Simulation summary

C4H12Br4FeP (F-43m, #216); HSE06+D3; calculated band gap 3.22 eV